{"compound": "hexagonal GaN", "system": "La dopant on a Ga site (La(Ga)), net charge: +1, unpaired electrons: 1", "method": "DFT-r2SCAN", "remark": "rough, as its electronic state depends on the k-points; sensitive to a small gap between the defect's levels", "spring constant for stretching between lanthanum and the closest nitrogen atom [eV/Å²]": 6.0, "bond-stretching force constant between lanthanum and each of its 2nd to 3rd closest nitrogen atoms [eV/Å²]": 8.1, "k_stretch(La–N) for the 4th nearest N [eV/Å²]": 7.5}